compound  case  functional  distance between the Pt and C atoms whose bond is broken in the reaction [Å]  Pt-C Mayer bond order (bond broken by the reaction)  distance between the Si and H atoms whose bond is broken in the reaction [Å]  Si-H Mayer bond order (bond broken by the reaction)  Pt–H distance (bond formed in the reaction) [Å]  bond order (Mayer) of the Pt–H bond formed on going from reactants to products
transition state for gas-phase ligand exchange between PtH(CH$_3$)(CO)$_2$ and SiH$_4$ to give PtH$_2$(CO)$_2$ and SiH$_3$CH$_3$  step 1 of the 2-step singlet mechanism  ωB97X-D3(BJ)  2.16  0.77  1.68  0.64  1.75  0.31